- CaH2O2 [P-3m1]: HISS calculated direct gap Eg,dir 7.124 eV
- Ga3AlPAs3 [P3m1], ε_biax = -1% in the (10-10) plane: B3PW91 calculated direct gap Eg,dir 1.982 eV
- Ba4Sr3MgGe4 [Pm], (001) plane strained biaxially by +2.25%, remaining dimensions unchanged: r²SCAN calculated direct gap Eg,dir 0.387 eV
- C2N2O [Pbca]: N12 calculated direct gap Eg,dir 5.354 eV
- AlGaTe2 [Cm]: DD-r²SCANH calculated direct gap Eg,dir 2.229 eV
- PbMgSe2 [Pmmn], shear strain of +1.5% between the [010] and [100] directions: rev-vdW-DF2 calculated direct gap Eg,dir 1.334 eV
- Zn6Te5S [I222]: HSE calculated direct gap Eg,dir 1.448 eV
- Ca2BiNbO6 [C2/m]: HSE calculated direct gap Eg,dir 3.134 eV, harmonic average of the effective mass of holes over crystal directions 0.516 mₑ